First-principles data

compound  space group  system  experiment  theory  remark  surface energy per unit area [J m⁻²]
BaSeS  Cc  (010) facet, 4.8 Å thick layer  -  PBE+D3(BJ)  doubtful: it includes the strain energy of another functional's geometry  0.6
Sc3AlIn2N6  C2/m  (100) surface, 14.1 Å film  -  DFT (LDA)  -  2.2
ScGaN2  R-3m  (11-20) facet, 4.7 Å thick layer  -  DFT (LDA)  doubtful: it includes the strain energy of another functional's geometry  2.7
PtNiGa2  P4/mmm  (110) facet, 4.2 Å thick layer  -  DFT-PBE  doubtful: it includes the strain energy of another functional's geometry  0.7
Fe2Co2Ni  C2/m  (001) facet, 5.5 Å thick layer  -  PET-OMat-S (machine-learned potential)  -  2.6
PbSnSSe  R3m  (11-20) facet, 4.3 Å thick layer  -  DFT (r2SCAN)  doubtful: it includes the strain energy of another functional's geometry  0.2
bismuth oxyselenide  I4/mmm  (101) facet, 7.3 Å thick layer  -  DFT (LDA)  -  0.6
dicalcium nitride  R-3m  (11-20) facet, 7.2 Å thick layer  -  PBE+D3(BJ)  doubtful: it includes the strain energy of another functional's geometry  1.0
CdInAlO4  R3m  (11-20) facet, 8.4 Å thick layer  -  MACE-MPA-0+D3(BJ) (machine-learned potential)  -  1.1
clausthalite (lead selenide)  -  (110) facet, 8.6 Å thick layer  -  PET-OMat-S (machine-learned potential)  -  0.2
rock-salt NbC  Fm-3m  (001) surface, 8.9 Å film  NbC (Fm-3m): mean surface energy 2.35 J/m²  DFT-PBE  doubtful: it includes the strain energy of another functional's geometry  1.4
AgCuO2  C2/m  (010) surface, 7.1 Å film  -  DFT (LDA)  doubtful: it includes the strain energy of another functional's geometry  1.8